With GGA-PBEsol, we obtain for monoclinic In3AlGaP5 (Pm, No. 6) a heat of formation of -0.28 eV/atom.
Calculations on tetragonal LaRhSb2 (P4/nmm, No. 129) with HSE (remark: doubtful: it includes the strain energy of another functional's geometry) yield a heat of formation of -1.03 eV/atom.